Computed values

Calculations on Sn₂Cs₂Br₃I₃ (No. 47) (+0.75% (001) biaxial strain) with DFT-LDA (remark: doubtful) yield a strain energy per atom of 0.864 meV atom⁻¹.

Calculations on magnesium germanium nitride (MgGeN₂) (No. 156) with rev-vdW-DF2 yield a minimum optical phonon frequency ω_min at the Γ point (imaginary modes negative) of 156.4 cm^-1.

Calculations on lead(II) oxide (PbO) (No. 131) with DFT (PBE) yield a formation energy of -0.8 eV atom⁻¹. Experimentally, PbO (β (yellow)) has a formation enthalpy of -51.94 kcal/mol, or -1.126 eV/atom (298 K).

With PBE+D3(BJ), we obtain for NbCl₂Br₂ (No. 8) (remark: without LO-TO splitting) a highest optical phonon frequency at Γ of 367 cm^-1.